Computed values

vacant O site in amorphous InGaZnO4 (270 K/ps quench), 168-atom sample no. 3, Fermi level at the conduction band minimum, against ½O2 | DFT-r2SCAN (remark: a learned potential made the glass; not checked against measurements) | ΔE_f of the most stable configuration among the sites, q = +2: 2.09 eV | ΔE_f of the most stable configuration among the sites, q = 0: 2.24 eV